Relaxed structures from a DFT study of interstitial O at the As core of the Frank partial of vacancy type in GaAs (F-43m)

They can include metastable forms and reference structures, such as a clean host or a free molecule. Learned potentials proposed many of the starting structures, and made any amorphous part.

The defect in the dipole's cell (As308Ga308O), relaxed in r2SCAN:
617
Lattice="21.3215 -21.2769 -1.8854 20.0624 21.2769 1.9412 0 0 16.0337" pbc="T T T"
Ga 10.261 -3.682 -0.067
As 24.004 -11.876 0.046
Ga 26.34 -11.061 0.019
As 26.313 -8.594 0.033
As 19.385 -8.494 0.047
Ga 21.711 -7.755 0.046
Ga 28.552 -7.601 0.01
Ga 14.824 -7.42 0.036
As 33.081 -7.43 0.046
Ga 7.857 -6.675 0.034
As 21.709 -5.308 0.04
As 28.509 -5.193 0.028
As 14.855 -4.997 0.025
Ga 24.012 -4.546 0.037
Ga 17.194 -4.344 0.05
As 7.895 -4.213 0.019
Ga 30.55 -3.865 0.042
Ga 3.337 -2.987 0.025
As 24.096 -2.11 0.03
Ga 29.533 -1.686 0.037
Ga 26.358 -1.22 0.019
Ga 12.687 -0.852 0.006
As 3.472 -0.506 0.04
As 37.709 -0.342 0.047
As 19.111 -18.333 0.088
Ga 21.5 -17.574 0.09
As 21.606 -15.112 0.067
Ga 23.973 -14.341 0.053
Ga 16.954 -14.094 0.067
As 17.011 -11.629 0.053
Ga 19.359 -10.945 0.056
Ga 12.435 -10.417 0.068
As 12.451 -7.966 0.072
Ga 35.277 -6.237 0.063
As 35.281 -3.713 0.056
Ga 37.638 -2.837 0.057
As 17.25 -1.924 0.064
Ga 19.564 -1.177 0.056
Ga 10.938 3.037 0.548
As 12.776 1.443 0.804
As 9.654 9.886 1.874
Ga 11.696 11.349 1.944
Ga 27.519 -14.316 2.025
As 27.527 -11.806 2.03
Ga 29.755 -10.641 1.967
As 29.783 -8.163 2.016
Ga 25.169 -7.774 2.038
As 8.957 -7.591 2.046
Ga 11.308 -6.996 2.047
Ga 31.897 -6.76 2.044
As 25.153 -5.318 2.042
As 11.322 -4.516 2.04
Ga 27.408 -4.375 2.03
Ga 13.743 -4.205 2.043
As 31.888 -4.247 2.046
As 4.481 -3.87 2.028
Ga 6.866 -3.233 2.034
As 20.693 -2.023 2.049
As 27.713 -1.942 2.033
As 13.73 -1.824 2.021
Ga 23 -1.254 2.044
Ga 16.088 -1.097 2.046
As 7.119 -0.741 2.032
As 34.065 -0.29 2.041
Ga 4.789 0.285 2.01
Ga 38.948 0.465 2.049
Ga 31.871 1.002 2.029
As 23.007 1.174 2.043
Ga 25.308 1.954 2.034
Ga 18.54 2.098 2.05
As 4.999 2.781 1.998
Ga 7.431 3.524 2.012
As 32.158 3.482 2.019
Ga 34.543 4.039 2.02
As 25.298 4.36 2.022
As 18.52 4.528 2.049
Ga 27.645 4.924 2.018
Ga 20.816 5.305 2.029
As 7.464 6.086 1.951
As 34.659 6.523 2.006
Ga 9.712 7.293 1.99
As 27.727 7.355 2.003
As 13.986 7.657 1.977
As 20.843 7.741 2.001
Ga 30.106 7.856 2.004
Ga 23.159 8.474 2.001
Ga 16.251 8.569 1.985
As 30.128 10.31 1.993
As 23.184 10.915 1.984
As 16.293 11.024 1.968
Ga 25.525 11.586 1.986
Ga 18.599 11.858 1.973
As 25.554 14.03 1.973
As 18.629 14.318 1.96
Ga 20.966 15.092 1.966
As 21.031 17.552 1.957
As 22.694 -18.405 2.093
Ga 17.941 -17.477 2.089
As 25.158 -15.153 2.054
As 18.074 -14.998 2.074
Ga 20.439 -14.269 2.07
As 20.496 -11.805 2.061
As 13.556 -11.342 2.062
Ga 22.84 -11.045 2.05
Ga 15.912 -10.727 2.064
As 22.853 -8.585 2.05
As 15.934 -8.282 2.057
Ga 18.279 -7.631 2.058
As 18.302 -5.194 2.055
Ga 20.616 -4.46 2.052
Ga 34.054 -2.915 2.051
As 16.271 1.305 2.055
Ga 13.728 5.233 2.12
As 11.299 4.628 2.329
As 12.776 1.421 3.324
As 19.963 20.881 3.945
Ga 26.316 -11.05 4.038
As 26.306 -8.587 4.045
As 12.455 -7.952 4.031
Ga 28.539 -7.584 4.023
As 28.504 -5.181 4.033
Ga 30.55 -3.862 4.045
Ga 3.344 -2.971 4.023
As 17.254 -1.914 4.036
Ga 29.531 -1.686 4.015
Ga 19.568 -1.172 4.041
Ga 12.7 -0.879 4.034
As 3.488 -0.486 3.995
Ga 1.156 0.4 3.99
As 30.531 0.508 4.039
Ga 35.359 0.531 4.035
Ga 21.878 2.017 4.041
Ga 15.063 2.129 3.969
As 35.621 3.06 4.028
Ga 3.771 3.648 3.977
As 28.732 4.116 4.043
As 15.079 4.523 4.025
As 21.912 4.451 4.034
Ga 31.121 4.478 4.036
Ga 24.219 5.191 4.042
Ga 17.367 5.357 4.028
As 31.215 6.934 4.014
Ga 33.58 7.478 4.014
As 24.274 7.618 4.002
As 17.413 7.787 3.989
Ga 26.614 8.266 3.986
Ga 12.806 8.38 3.981
Ga 19.717 8.583 3.998
As 26.643 10.697 3.984
As 12.912 10.798 3.969
As 19.742 11.03 3.981
Ga 29.018 11.23 3.994
Ga 15.141 11.82 3.97
Ga 22.068 11.784 3.985
As 22.108 14.239 3.972
As 15.157 14.289 3.957
Ga 24.46 14.939 3.979
Ga 17.471 15.148 3.961
As 17.503 17.614 3.951
Ga 19.868 18.405 3.955
As 19.112 -18.333 4.094
Ga 21.5 -17.575 4.094
As 21.6 -15.113 4.075
Ga 23.963 -14.342 4.062
Ga 16.955 -14.097 4.08
As 23.991 -11.877 4.057
As 17.014 -11.631 4.076
Ga 19.364 -10.946 4.07
Ga 12.442 -10.404 4.051
As 19.388 -8.494 4.069
Ga 21.716 -7.757 4.061
Ga 14.826 -7.405 4.073
As 33.066 -7.406 4.068
Ga 7.856 -6.668 4.053
Ga 35.274 -6.233 4.069
As 21.711 -5.309 4.063
As 14.854 -4.978 4.075
Ga 24.017 -4.552 4.054
Ga 17.196 -4.335 4.058
As 7.894 -4.201 4.056
Ga 10.26 -3.678 4.14
As 35.277 -3.71 4.057
Ga 37.635 -2.836 4.065
As 24.095 -2.115 4.059
Ga 26.358 -1.229 4.052
As 37.707 -0.34 4.051
Ga 8.219 0.074 4.123
As 26.386 1.152 4.058
As 19.583 1.26 4.07
As 8.562 2.56 4.064
Ga 11.051 3.045 4.119
As 10.918 6.895 4.052
As 10.335 -1.253 4.751
Ga 28.605 1.827 4.804
Ga 9.508 7.602 5.835
As 7.378 6.2 5.929
As 9.535 10.075 5.931
Ga 29.675 -10.545 6.04
As 4.462 -3.861 6.032
As 27.741 -1.949 6.048
As 13.869 -1.617 6.03
Ga 16.207 -1.035 6.046
As 34.127 -0.315 6.049
Ga 4.66 0.34 6.015
Ga 31.931 0.882 6.039
Ga 18.423 2.119 6.047
As 4.959 2.826 5.991
As 32.156 3.419 6.029
Ga 7.377 3.643 6.004
Ga 34.53 4.029 6.032
As 25.332 4.341 6.032
As 18.488 4.546 6.041
Ga 27.665 5.057 6.025
Ga 20.794 5.299 6.029
As 34.659 6.516 6.022
As 27.713 7.452 6.01
As 14.006 7.568 5.956
As 20.854 7.739 5.995
Ga 30.11 7.874 6.012
Ga 16.26 8.539 6
Ga 23.168 8.478 6.001
As 30.138 10.324 6.001
As 23.189 10.917 5.989
As 16.291 11.001 5.973
Ga 11.677 11.386 5.957
Ga 25.533 11.57 5.994
Ga 18.597 11.853 5.982
As 25.559 14.02 5.985
As 18.628 14.315 5.967
Ga 20.968 15.095 5.972
As 21.036 17.558 5.96
As 22.685 -18.403 6.105
Ga 17.943 -17.48 6.097
As 25.135 -15.144 6.08
As 18.074 -15.002 6.084
Ga 20.438 -14.271 6.08
Ga 27.486 -14.298 6.05
As 20.501 -11.808 6.075
As 27.496 -11.788 6.062
As 13.548 -11.314 6.071
Ga 22.844 -11.047 6.07
Ga 15.907 -10.717 6.083
As 22.859 -8.588 6.064
As 15.925 -8.266 6.089
As 29.758 -8.09 6.054
Ga 25.174 -7.776 6.059
As 8.976 -7.594 6.052
Ga 18.272 -7.617 6.074
Ga 11.358 -7.106 6.058
Ga 31.888 -6.722 6.066
As 25.161 -5.321 6.057
As 18.282 -5.177 6.079
As 11.407 -4.679 6.055
Ga 20.601 -4.454 6.068
Ga 27.417 -4.381 6.051
As 31.88 -4.216 6.06
Ga 13.748 -4.051 6.063
Ga 6.826 -3.189 6.051
Ga 34.068 -2.921 6.062
As 20.642 -2.017 6.073
Ga 22.96 -1.259 6.061
As 6.909 -0.658 6.067
Ga 38.957 0.464 6.055
As 22.918 1.17 6.067
As 16.108 1.37 6.052
Ga 25.204 1.913 6.051
Ga 13.972 5.123 6.093
As 12.012 3.555 6.401
As 10.357 -1.21 7.272
Ga 28.609 1.834 7.275
Ga 12.667 -0.5 7.846
As 10.654 6.974 7.847
Ga 8.325 0.197 7.931
Ga 12.836 8.241 7.948
As 12.877 10.702 7.949
As 19.988 20.885 7.949
Ga 7.869 -6.657 8.048
As 7.911 -4.188 8.029
Ga 10.269 -3.63 7.951
Ga 3.348 -2.96 8.036
Ga 26.361 -1.224 8.042
As 3.489 -0.474 8.042
Ga 1.155 0.401 8.026
As 30.532 0.513 8.039
As 26.395 1.157 8.036
As 8.555 2.841 8.036
As 35.623 3.057 8.036
Ga 3.756 3.658 7.988
As 28.734 4.128 8.013
As 21.897 4.455 8.038
Ga 31.125 4.483 8.017
Ga 24.209 5.189 8.015
As 31.218 6.939 8.016
Ga 33.58 7.497 8.02
As 24.269 7.618 8.011
As 17.475 7.814 7.989
Ga 26.611 8.264 8.03
Ga 19.766 8.603 7.997
As 26.642 10.695 8.009
As 19.762 11.046 7.985
Ga 29.015 11.23 8.004
Ga 15.116 11.78 7.966
Ga 22.084 11.796 7.991
As 22.114 14.249 7.979
As 15.142 14.265 7.96
Ga 24.462 14.948 7.982
Ga 17.463 15.138 7.967
As 17.501 17.61 7.956
Ga 19.873 18.407 7.961
As 19.11 -18.335 8.104
Ga 21.496 -17.575 8.107
As 21.591 -15.113 8.09
Ga 23.948 -14.338 8.086
Ga 16.96 -14.098 8.09
As 23.993 -11.875 8.083
As 17.018 -11.633 8.081
Ga 26.321 -11.052 8.089
Ga 19.366 -10.945 8.079
Ga 12.44 -10.403 8.085
As 26.305 -8.588 8.072
As 19.393 -8.493 8.073
As 12.451 -7.945 8.091
Ga 21.719 -7.757 8.07
Ga 28.533 -7.576 8.079
As 33.07 -7.417 8.064
Ga 14.806 -7.339 8.085
Ga 35.274 -6.237 8.076
As 21.715 -5.309 8.066
As 28.501 -5.174 8.07
As 14.815 -4.885 8.101
Ga 24.02 -4.55 8.062
Ga 17.172 -4.293 8.078
Ga 30.547 -3.855 8.071
As 35.279 -3.712 8.07
Ga 37.636 -2.837 8.072
As 24.098 -2.113 8.057
As 17.199 -1.867 8.109
Ga 29.531 -1.68 8.06
Ga 19.526 -1.152 8.085
As 37.709 -0.342 8.062
Ga 35.361 0.529 8.061
As 19.502 1.281 8.082
Ga 21.819 2.022 8.071
Ga 15.006 2.158 8.1
As 15.171 4.553 8.117
Ga 17.433 5.393 8.07
As 12.598 1.913 8.22
Ga 10.584 4.498 8.157
Ga 9.44 7.64 9.802
As 14.109 7.686 9.942
As 9.517 10.089 9.942
Ga 11.69 11.369 9.942
As 4.498 -3.847 10.036
Ga 6.884 -3.192 10.029
As 7.158 -0.679 10.004
Ga 4.802 0.305 10.02
Ga 31.875 1.002 10.047
Ga 25.29 1.957 10.047
As 4.936 2.809 10.01
As 32.161 3.483 10.037
Ga 7.317 3.611 10.011
Ga 34.546 4.038 10.038
As 25.292 4.364 10.038
Ga 27.641 4.928 10.036
As 7.361 6.189 9.958
As 34.663 6.523 10.025
As 27.727 7.36 10.021
As 20.861 7.747 10.011
Ga 30.108 7.861 10.021
Ga 23.173 8.481 10.014
Ga 16.357 8.613 9.983
As 30.134 10.317 10.01
As 23.196 10.923 9.999
As 16.318 11.051 9.973
Ga 25.535 11.597 10.002
Ga 18.624 11.88 9.985
As 25.567 14.043 9.988
As 18.641 14.335 9.974
Ga 20.979 15.108 9.981
As 21.041 17.568 9.97
As 22.68 -18.409 10.117
Ga 17.944 -17.483 10.109
As 25.133 -15.159 10.092
As 18.076 -15.006 10.096
Ga 20.44 -14.274 10.099
Ga 27.477 -14.306 10.064
As 20.497 -11.811 10.086
As 27.538 -11.802 10.096
As 13.557 -11.336 10.077
Ga 22.837 -11.048 10.086
Ga 15.909 -10.712 10.078
As 22.856 -8.588 10.076
As 15.93 -8.259 10.07
As 29.781 -8.152 10.075
Ga 25.17 -7.774 10.078
As 8.971 -7.569 10.059
Ga 18.277 -7.611 10.072
Ga 11.321 -6.955 10.062
Ga 31.891 -6.752 10.074
As 25.156 -5.319 10.07
As 18.29 -5.171 10.069
As 11.316 -4.463 10.056
Ga 20.608 -4.449 10.067
Ga 27.407 -4.368 10.072
As 31.888 -4.241 10.067
Ga 13.675 -3.897 10.068
Ga 34.055 -2.914 10.069
As 20.673 -2.01 10.065
As 27.717 -1.938 10.064
As 13.559 -1.423 10.052
Ga 22.984 -1.248 10.061
Ga 16 -0.999 10.086
As 34.068 -0.289 10.057
Ga 38.948 0.464 10.063
As 22.981 1.181 10.053
Ga 18.387 2.119 10.098
As 18.519 4.546 10.074
Ga 14.002 5.292 10.114
Ga 20.819 5.308 10.052
Ga 29.785 -10.63 10.171
As 16.061 1.399 10.155
As 11.59 4.755 10.479
As 10.913 6.917 11.576
Ga 12.944 8.359 11.927
As 12.452 -7.94 12.041
As 14.819 -4.891 12.03
Ga 3.345 -2.974 12.032
As 17.208 -1.878 12.043
Ga 29.536 -1.687 12.037
As 3.485 -0.494 11.995
Ga 1.154 0.395 12.004
Ga 21.846 2.024 12.047
As 8.467 2.547 11.999
As 35.623 3.057 12.047
Ga 3.75 3.639 12.017
As 31.217 6.938 12.03
Ga 33.582 7.482 12.03
As 24.275 7.625 12.023
As 17.465 7.812 12.005
Ga 26.617 8.275 12.005
Ga 19.761 8.601 12.013
As 26.651 10.708 12.001
As 12.892 10.784 11.963
As 19.761 11.048 11.995
Ga 29.027 11.247 12.01
Ga 15.139 11.806 11.972
Ga 22.086 11.8 11.999
As 15.154 14.28 11.966
As 22.123 14.255 11.986
Ga 24.475 14.958 11.992
Ga 17.471 15.146 11.975
As 17.502 17.613 11.964
Ga 19.868 18.405 11.969
As 19.964 20.882 11.956
As 19.114 -18.336 12.117
Ga 21.503 -17.58 12.125
As 21.605 -15.118 12.106
Ga 23.97 -14.346 12.108
Ga 16.953 -14.102 12.094
As 23.995 -11.881 12.091
As 17.012 -11.637 12.08
Ga 26.324 -11.066 12.091
Ga 19.359 -10.946 12.085
Ga 12.445 -10.395 12.064
As 26.314 -8.597 12.079
As 19.387 -8.494 12.075
Ga 21.712 -7.755 12.075
Ga 28.549 -7.59 12.081
As 33.084 -7.413 12.071
Ga 14.807 -7.342 12.053
Ga 7.855 -6.664 12.063
Ga 35.28 -6.234 12.082
As 21.71 -5.307 12.07
As 28.507 -5.185 12.072
Ga 24.012 -4.546 12.069
Ga 17.176 -4.302 12.065
As 7.887 -4.198 12.058
Ga 30.553 -3.865 12.073
As 35.282 -3.711 12.071
Ga 37.638 -2.835 12.081
As 24.093 -2.11 12.067
Ga 19.533 -1.157 12.052
Ga 26.355 -1.22 12.067
As 37.71 -0.341 12.068
Ga 8.214 0.045 12.137
As 30.535 0.507 12.055
Ga 35.36 0.528 12.053
As 26.391 1.16 12.062
As 19.539 1.275 12.072
As 28.734 4.12 12.057
As 21.907 4.458 12.06
Ga 31.124 4.481 12.052
As 15.129 4.551 12.113
Ga 24.217 5.196 12.061
Ga 17.416 5.382 12.075
Ga 10.253 -3.677 12.162
Ga 12.6 -0.532 12.227
Ga 14.864 2.17 12.185
Ga 10.858 3.21 12.248
As 10.307 -1.272 12.798
Ga 28.61 1.83 12.812
As 12.628 1.74 13.078
Ga 9.705 6.449 13.649
O 10.512 4.563 13.651
As 7.313 5.985 13.922
As 9.754 9.786 13.906
Ga 29.856 -10.706 13.976
As 4.444 -3.883 14.048
Ga 4.624 0.285 14.04
As 4.929 2.753 14.022
As 32.156 3.418 14.044
Ga 7.347 3.471 14.005
Ga 34.53 4.028 14.048
As 25.337 4.346 14.047
Ga 27.67 5.061 14.041
As 34.657 6.515 14.037
As 27.715 7.457 14.028
As 14.099 7.72 13.963
As 20.852 7.742 14.028
Ga 30.112 7.881 14.028
Ga 23.167 8.48 14.026
Ga 16.353 8.623 14.002
As 30.14 10.332 14.017
As 23.189 10.919 14.008
As 16.318 11.061 13.987
Ga 11.629 11.378 13.956
Ga 25.533 11.573 14.011
Ga 18.622 11.882 13.995
As 25.558 14.023 14
As 18.64 14.336 13.983
Ga 20.977 15.104 13.987
As 21.039 17.563 13.974
As 22.7 -18.408 14.132
Ga 17.94 -17.481 14.116
As 25.197 -15.162 14.099
As 18.072 -15.003 14.101
Ga 20.435 -14.273 14.101
Ga 27.585 -14.338 14.105
As 20.494 -11.809 14.089
As 27.581 -11.828 14.063
As 13.544 -11.316 14.083
Ga 22.834 -11.045 14.086
Ga 15.904 -10.72 14.075
As 22.854 -8.585 14.078
As 15.923 -8.271 14.053
As 29.808 -8.207 14.058
Ga 25.168 -7.77 14.072
As 8.97 -7.595 14.067
Ga 18.269 -7.621 14.074
Ga 11.355 -7.118 14.076
Ga 31.893 -6.762 14.075
As 25.156 -5.315 14.07
As 18.282 -5.183 14.065
As 11.41 -4.697 14.064
Ga 20.598 -4.456 14.07
Ga 27.411 -4.369 14.068
As 31.89 -4.244 14.076
Ga 13.754 -4.066 14.071
Ga 6.808 -3.233 14.056
Ga 34.069 -2.932 14.078
As 20.645 -2.019 14.062
As 27.737 -1.939 14.063
As 13.851 -1.642 14.054
Ga 22.961 -1.256 14.064
Ga 16.189 -1.047 14.094
As 6.868 -0.722 14.052
As 34.127 -0.321 14.066
Ga 38.958 0.461 14.074
Ga 31.933 0.88 14.055
As 22.931 1.172 14.053
As 16.142 1.362 14.121
Ga 25.212 1.919 14.051
Ga 18.45 2.113 14.095
As 18.493 4.544 14.092
Ga 14.075 5.331 14.131
Ga 20.798 5.303 14.064
As 11.788 4.686 14.949
As 10.327 -1.262 15.324
Ga 28.61 1.831 15.285
As 10.886 6.898 15.779
Ga 12.906 8.367 15.948
Ga 8.219 0.038 15.969
Ga 1.151 0.397 16.048
As 26.393 1.16 16.045
As 8.543 2.527 16.034
Ga 3.783 3.636 16.028
As 28.735 4.124 16.027
Ga 31.125 4.482 16.032
Ga 24.219 5.192 16.035
As 31.216 6.939 16.03
Ga 33.577 7.496 16.034
As 24.269 7.619 16.033
As 17.431 7.798 16.03
Ga 26.611 8.265 16.049
Ga 19.732 8.586 16.028
As 26.639 10.695 16.026
As 12.897 10.791 15.953
As 19.746 11.034 16.005
Ga 29.012 11.23 16.021
Ga 15.138 11.811 15.992
Ga 22.07 11.783 16.011
As 22.101 14.235 15.996
As 15.155 14.286 15.978
Ga 24.449 14.93 15.999
Ga 17.472 15.148 15.987
As 17.506 17.617 15.974
Ga 19.876 18.407 15.98
As 19.991 20.883 15.968
As 30.531 0.508 16.053
Ga 35.359 0.527 16.077
As 19.595 1.255 16.072
Ga 21.886 2.017 16.076
As 35.621 3.055 16.053
As 21.913 4.452 16.06
Ga 17.378 5.365 16.105
Ga 15.072 2.15 16.169
As 15.075 4.554 16.191
